Crystal, Case, Theory, Mean bond length from Co to the ligand's carboxyl O [Å], Mean bond length from Co to water [Å], Number of hydrogen bonds donated to the outer waters, Number of hydrogen bonds accepted from the outer waters
[Co(C₃H₂O₄)₂(H₂O)₂]⁻(aq), "octahedral, singlet, ligand bound by 4 carboxyl O; ligand, in any protonation state: malonate", B3LYP-D4/C-PCM with 12 explicit outer waters, 1.885, 1.957, 4, 9